Computed values

Pd2PtGa (space group P4/mmm) / r2SCAN / permittivity at 633 nm (ε1) -2.6 / permittivity at 633 nm (ε2) 36